Computed values

[PET-OMat-S (machine-learned potential)] monoclinic InGa3PNAs2 [No. 6], (2,2) superlattice: Debye temperature from elastic constants = 319.2 K
[PET-OMat-S (machine-learned potential)] FeCoC [P2/m], 1 + 1 superlattice: Debye temperature from elastic constants = 568.2 K
[PET-MAD-S 1.6 (machine-learned potential)] monoclinic Ag2AsPSe2 [No. 11], (1,1) superlattice: Debye temperature from elastic constants = 152.3 K
[r2SCAN] trigonal LiCoIrSi [No. 156], (3,3) superlattice: Debye temperature from elastic constants = 515.9 K
[PET-OMat-S (machine-learned potential)] orthorhombic La2Ni2Sn2SiGe [No. 38], (1,1) superlattice: Debye temperature from elastic constants = 236.1 K
[r2SCAN] CsZnP [P63/mmc]: Debye temperature from elastic constants = 264.6 K
[SevenNet-l3i5 (machine-learned potential)] CoIr2PdSi4 [Pm]: Debye temperature from elastic constants = 291.5 K
[PET-OMat-S (machine-learned potential)] tetragonal MnCo2Al2Ga2 [No. 99], (1,1) superlattice: Debye temperature from elastic constants = 460.0 K
[PET-OMAD-S (machine-learned potential)] monoclinic Mg2SiAl2 [No. 10]: Debye temperature from elastic constants = 367.6 K
[PET-OMAD-S (machine-learned potential)] monoclinic Ti2Ta2C3 [No. 12]: Debye temperature from elastic constants = 535.5 K
[PET-OMat-S (machine-learned potential)] orthorhombic Pt5Pb [No. 65]: Debye temperature from elastic constants = 134.8 K
[MACE-MPA-0 (machine-learned potential)] orthorhombic BaLiCuO2 [No. 74], (1,1) superlattice: Debye temperature from elastic constants = 277.4 K
[PBEsol] monoclinic ordered NbMo2.5W2.5 [No. 10], (1,1) superlattice: Debye temperature from elastic constants = 407.4 K
[SevenNet-0 (machine-learned potential)] orthorhombic CaIrPtSiGe [No. 25], (1,1) superlattice: Debye temperature from elastic constants = 195.0 K
[PET-MAD-S 1.6 (machine-learned potential)] trigonal ordered Al0.5Ga0.5N [No. 156], (1,1) superlattice: Debye temperature from elastic constants = 742.8 K
[PBEsol] ZrTaC2 [R-3m], 1 + 1 superlattice: Debye temperature from elastic constants = 645.8 K
[MACE-MPA-0 (machine-learned potential)] orthorhombic TiMn2B [No. 63]: Debye temperature from elastic constants = 605.4 K
[MACE-MPA-0 (machine-learned potential)] orthorhombic Hf2Ti2PdCu [No. 65], (1,1) superlattice: Debye temperature from elastic constants = 269.7 K
[SevenNet-l3i5 (machine-learned potential)] orthorhombic LaPtGe2 [No. 63]: Debye temperature from elastic constants = 197.1 K
[PBEsol] RbKBa2P2 [P-4m2], 1 + 1 superlattice: Debye temperature from elastic constants = 178.9 K
[MACE-MPA-0 (machine-learned potential)] orthorhombic Zr2SnPt [No. 38], (1,1) superlattice: Debye temperature from elastic constants = 246.9 K
[PET-OMat-S (machine-learned potential)] Hf6SnGeN2 [Amm2], 1 + 1 superlattice: Debye temperature from elastic constants = 305.4 K
[PBEsol] tetragonal ordered Al0.5Ga0.5Te [No. 123], (1,1) superlattice: Debye temperature from elastic constants = 237.8 K
[CHGNet 0.3.0 (machine-learned potential)] orthorhombic InCrFBrCl [No. 47], (1,1) superlattice (remark: doubtful: it relaxed to a cell whose proportions differ from the given one's by over 8%): Debye temperature from elastic constants = 170.4 K